Computed values

| formula | symmetry | system | functional | remark | result |
|---|---|---|---|---|---|
| amorphous ternary oxide containing indium and zinc in a mole ratio of 1 to 3 | - | O atom (bonded to 4 Zn; 3.79 Å from the defect) at an O vacancy holding one H (charge +1; as H on metal; the missing O was bonded to 4 Zn; nearest metals Zn at 1.9 Å, Zn at 2.0 Å, Zn at 2.0 Å, Zn at 3.0 Å and Zn at 3.5 Å) | LAK on r²SCAN geometries | such values missed their lab check; a learned potential made the glass | C_Q(¹⁷O) 1.67 MHz |
| the reaction Rh(acac)(CO)2* → Rh(CO)2* + acac* on Rh(211) precovered with 5.6 Al per nm² | - | 1.78 nm² cell, acac: acetylacetonate | r²SCAN+rVV10//rev-vdW-DF2 | the same calculation in rev-vdW-DF2 missed its lab check on clean surfaces' barriers; the barrier may be too high, as the path starts above the reactants' lowest state; the slab's lower magnetic state isn't used; further bonds break past the saddle | apparent activation energy relative to the gas-phase reactant -4.19 eV |
| protonolysis reaction Pt(CH2CHCH2)2(g) + CH3CH2OH(g) → Pt(CH2CHCH2)(CH3CH2O)(g) + CH3CHCH2(g) | - | - | ωB97X-D3(BJ) | - | R_Pt–C (reacting bond in reactant 1) 2.11 angstrom; Mayer bond order in reactant 1 of the Pt–C bond involved in the reaction 1.77; net charge on the Pt atom in reactant 1 by Hirshfeld partitioning 0.27 e; R_H–O (reacting bond in reactant 2) 0.96 angstrom; BO_Mayer(H–O) of the reacting bond in reactant 2 0.98 |
| t-HfO2 | - | vanadium on the Hf site | r²SCAN with HSE06 band edges | a charge may not be stable; this method missed its lab check on levels | zero-phonon transition energy for electron capture by the q = 0 defect 3.36 eV; E_rel (e⁻ capture at q = 0) 1.41 eV; mean phonon energy ħω for electron capture at q = 0 65 meV; lower bound on the HR factor for electron capture at charge 0 21.6; classical ΔE_b for nonradiative electron capture at charge 0 0.68 eV; emission linewidth at room temperature for electron capture by the 0 charge state 0.77 eV |
| diamond cubic Si | - | Au–Cr complex (Au_Si–Cr_i), charge -1, spin 2, about Cs symmetry, nucleus: Si with 3 Si at 2.34 to 2.36 Å, 1 Au at 2.48 Å and 1 Cr at 2.68 Å, 2.68 Å from the atom with the most spin, mean of 2 alike | r²SCAN on HSE06 geometries | sensitive to the k-mesh; the isotropic part lacks core polarization | ²⁹Si a_iso 29.6 MHz; axial spin-dipolar term b of the ²⁹Si A-tensor (A∥ = a_iso + 2b) 3.62 MHz |
| polar orthorhombic (Pca21) ZrO2 with Y on 6.25% of the cation sites and Mo on 3.12% of the cation sites | - | stress-free, one quasi-random Zr29Y2MoO64 cell, single domain, axis 1 the long one and 3 along the polarization as counted from fluorite | r2SCAN meta-GGA | not checked against measurements | 33 component of the piezoelectric strain tensor d -2.7 pm/V; 31 component of the piezoelectric strain tensor d -8.4 pm/V; 32 component of the piezoelectric strain tensor d -3.6 pm/V; 15 component of the piezoelectric strain tensor d -5.7 pm/V; 24 component of the piezoelectric strain tensor d 8.4 pm/V; d33,f piezo coefficient of a clamped thin film (c-axis direction) -5.62 pm/V |
| zinc-blende InP | F-43m | In on P's site, net spin 2 μB at charge 0 and 1 μB at charge -1 | DD-r²SCAN | such values missed their lab check | emission linewidth at 0 K for electron capture by the 0 charge state 0.14 eV; spectral width of the emission at T = 0 K (h⁺ capture, initial q = -1) 0.15 eV |
| gaseous AlCl(SH) | - | name: chloro(sulfanyl)aluminium | binary-encounter-Bethe (BEB) theory on G0W0 levels//ωB97X-D3(BJ) | not checked against measurements | total electron-impact ionization cross section Q_ion(10 eV) 0.200 Å²; total electron-impact ionization cross section Q_ion(12 eV) 0.759 Å²; total electron-impact ionization cross section Q_ion(15 eV) 2.51 Å²; total electron-impact ionization cross section Q_ion(20 eV) 5.40 Å²; total electron-impact ionization cross section Q_ion(30 eV) 8.78 Å²; total electron-impact ionization cross section Q_ion(50 eV) 10.9 Å² |
| (001)-oriented Si with an otherwise Cl-saturated 2×1 surface reconstruction | - | reaction F* + H* → HF(g) (recombinative desorption) at the two atoms of one dimer (Ge-F and Ge-H), 2.36 nm² cell | transition-state theory on rev-vdW-DF2//r²SCAN+rVV10 | r2SCAN+rVV10 missed its lab check on barriers | log₁₀ k at 400 °C (barrier crossing, k in s⁻¹) 2.0; log₁₀ k at 600 °C (barrier crossing, k in s⁻¹) 4.6; log₁₀ k at 800 °C (barrier crossing, k in s⁻¹) 6.3; log₁₀ k at 1000 °C (barrier crossing, k in s⁻¹) 7.4 |
| cubic GaP | - | Ga on the P site, charge +1, spin 3/2, about Td symmetry, nucleus: Ga with 4 P at 2.35 to 2.37 Å, 5.97 Å from the atom with the most spin, mean of 12 alike | HSE06 hybrid DFT | the ground state is unsure; the isotropic part lacks core polarization | principal value of A(⁶⁹Ga) closest to zero 9.27 MHz; gallium-69 hyperfine parameter along the principal axis of second-strongest coupling 9.50 MHz; principal value of A(⁶⁹Ga) with the greatest magnitude 15.4 MHz |
| wurtzite GaN | P63mc | Be on Ga's site next to Ge on Ga's site, charge 0, atom: N with 1 Ge at 1.86 Å, 1 Be at 1.93 Å and 2 Ga at 1.97 Å, 1.9 Å from the defect | HSE06 ΔSCF on r²SCAN geometries | such values missed their lab check | N 1s core-level shift (CLS) referenced to the ideal bulk crystal 0.15 eV |
| C | Fd-3m | Mg on C's site next to Sn on C's site, charge +1, spin 1/2, about Cs symmetry | PBEsol on HSE06 geometries | - | sum of C atomic spin populations 0.96 electrons; sum of Mg atomic spin populations 0.02 electrons; sum of Sn atomic spin populations 0.02 electrons |
| amorphous In-Zn oxide (In:Zn = 2:1) | - | O atom (bonded to 3 In and 1 Zn; 3.35 Å from the defect) at an O vacancy (charge 0; the missing O was bonded to 3 In; nearest metals In at 1.7 Å, In at 2.1 Å, In at 3.4 Å, In at 3.6 Å and In at 3.8 Å) | r2SCAN meta-GGA | not checked against measurements; a learned potential made the glass; it may ionize in a larger cell; with the core hole its sign may differ | O 1s binding energy shift in the initial-state approximation, relative to the O mean in the pristine film 0.35 eV; O 1s binding energy shift in the initial-state approximation, relative to the same atom without the defect -0.05 eV |
| O vacancy with extra NH, near the a-HfO2/a-In2O3 interface | - | 0.0 Å into the amorphous HfO2 from interface 1 | HSE06 hybrid DFT | one site in one model; a lower state of another sort isn't counted; a lower structure may be missing; the passivant doesn't stay bonded at the defect; the defect moves or rebonds away from this site; its depth differs with its charge; not checked against measurements | binding energy relative to an isolated NH radical (positive if bound) with the Fermi level at midgap of amorphous In2O3 4.45 eV |
| Si–N bond-breaking reaction between HF2⁻ and a cluster mimicking silicon nitride (Si(NH2)3-NH2) under aqueous conditions | - | 2 further explicit waters, etchant at 1 mol/L, associative path | DLPNO-CCSD(T)/CBS//B3LYP-D4 plus ωB97M-V/SMD solvation | this method missed its lab check; ωB97M-V's Si-N barriers are far below those from measured etch rates | ΔG‡ at 25 °C (maximum rise in G from the reactants or any prior minimum) 48.3 kJ mol⁻¹; log10 of the per-bond transition state theory rate in s⁻¹ at 25 °C in 1 M etchant 4.3 |
| non-crystalline In–Ga–Zn oxide with [In]:[Ga]:[Zn] = 4:1:1 | - | O atom (bonded to 4 In; 2.71 Å from the defect) at two interstitial H from a split H2 (charge 0; as one H on metal and a hydroxyl; the metals nearest to either H are In at 1.8 Å, In at 2.6 Å, In at 2.6 Å, In at 2.6 Å and In at 2.7 Å) | r2SCAN meta-GGA | not checked against measurements; a learned potential made the glass; with the core hole its sign may differ | O 1s binding energy shift in the initial-state approximation, relative to the O mean in the pristine film 0.03 eV; O 1s binding energy shift in the initial-state approximation, relative to the same atom without the defect -0.36 eV |
| α-cristobalite SiO2(101) with 4.9 single silanols per nm² | - | reaction B-O-H* + SiH3(NiPr2) → B-O-SiH3* + HNiPr2 (next cycle's ligand exchange; following O-H* + BCl3 → O-BCl2* + HCl and then O-BCl2* + H2O → O-BCl(OH)* + HCl and then O-BCl(OH)* + H2O → O-B(OH)2* + HCl; the grafted B is bonded to one O of the surface), 1.63 nm² cell | HSE06-D3(BJ)//r²SCAN+rVV10 | r2SCAN+rVV10 missed its lab check on barriers | forward barrier from the adsorbed state 0.33 eV; TS energy relative to isolated reactants -0.46 eV; ΔE‡_rev (adsorbed products → TS) 0.46 eV; effective barrier with desorption included (largest climb from any state to a later one along the reaction path) 0.39 eV |
| aqueous [Hf(C5HF6O2)(OH)3(H2O)] complex | - | octahedral, singlet, ligand bound by 2 carbonyl O; ligand, in any protonation state: hexafluoroacetylacetonate | B3LYP-D4/C-PCM with 12 explicit outer waters | - | average bond distance between Hf and the ligand's carbonyl O 2.258 angstrom; average Hf–O(hydroxide) bond length 2.011 angstrom; mean Hf–O(H2O) bond length 2.226 angstrom; number of hydrogen bonds accepted from the solute by outer-shell water molecules 5; number of H-bonds accepted by the solute from the outer waters 4 |
| an N vacancy near the interface of SiO2 on the polar faces of Al0.25Ga0.75N | - | 3.9 Å into the Al0.25Ga0.75N from interface 1, the metal face, (0001), of Al0.25Ga0.75N against SiO2, at a site bonded to 2 Al + 2 Ga, Fermi level at the VBM of Al0.25Ga0.75N, against N2 molecules | r2SCAN meta-GGA | one site in one model; includes a wider rearrangement of the stack; not converged with the cell's size; an unsure charge correction; not checked against measurements | defect formation energy E_f for q = +3 2.24 eV |
| amorphous ternary oxide containing gallium and zinc in a mole ratio of 1 to 5 | - | O atom (bonded to 1 Ga and 3 Zn; 2.74 Å from the defect) at an O vacancy holding two H (charge +2; as one H on metal and a hydroxyl; the missing O was bonded to 2 Ga and 1 Zn; nearest metals Ga at 1.7 Å, Zn at 2.0 Å, Ga at 2.9 Å, Zn at 3.0 Å and Ga at 3.3 Å) | r2SCAN meta-GGA | not checked against measurements; a learned potential made the glass; without the cell's charged background, about 0.2 eV higher per unit of positive charge; with the core hole its sign may differ | O 1s binding energy shift in the initial-state approximation, relative to the O mean in the pristine film 0.48 eV; O 1s binding energy shift in the initial-state approximation, relative to the same atom without the defect 0.08 eV |
| monoclinic ZrO2 | P21/c | N on O's site next to Nb on Zr's site, charge -1, spin 1/2, on the O site with 4 Zr at a mean 2.21 Å, about C1 symmetry, nucleus: O with 2 Zr at 2.03 to 2.07 Å and 1 Nb at 2.12 Å, 2.12 Å from the atom with the most spin | r²SCAN on HSE06 geometries | in a test radical the isotropic part was over 25% off the all-electron value | ¹⁷O A_iso -0.12 MHz; uniaxial hyperfine constant b of the oxygen-17 nucleus (A∥ = a + 2b) -1.83 MHz |
| TaN | P-6m2, No. 187 | Rh hopping between interstitial positions | r2SCAN meta-GGA | not checked against measurements | barrier to migration parallel to the (001) plane 2.45 eV; upper bound on the migration barrier for three-dimensional diffusion 3.82 eV; transition-state solution energy of Rh, highest saddle, vs. elemental bulk Rh 13.59 eV |
| reactant complex of the protolysis reaction MoO2F2 + (CH3)2NNH2 → MoO2(CH3N(CH3)NH)F + HF in the gas phase | - | singlet | ωB97M-V//ωB97X-D3(BJ) | not checked against measurements | enthalpy minus the summed enthalpies of the isolated reactants, all at 298 K -105.0 kJ mol⁻¹ |
| Si2N2O | Cmc21 | F on O's site next to P on Si's site, charge +1, spin 1/2, about C1 symmetry, nucleus: O with 2 Si at 1.61 to 1.63 Å, 4.11 Å from the atom with the most spin | DD-PBE0 on HSE06 geometries | - | ¹⁷O A_iso -3.78 MHz; uniaxial hyperfine constant b of the oxygen-17 nucleus (A∥ = a + 2b) -1.00 MHz; nuclear quadrupole coupling constant of ¹⁷O -5.59 MHz; net spin within the atom's Voronoi cell 0.006 electrons |